Computed values

1. gaseous SiEtF2, name: ethyldifluorosilicon: ωB97M-V//ωB97X-D3(BJ) Si 3p share of the orbital emptied by vertical ionization 44 %, Si 3s share of the orbital emptied by vertical ionization 21 %, C 2p share of the orbital emptied by vertical ionization 14 %, F 2p share of the orbital emptied by vertical ionization 12 %, share of the orbital emptied by vertical ionization that lies outside the free atoms' occupied shells 5 %, root-mean-square radius of the orbital emptied by vertical ionization 1.7 Å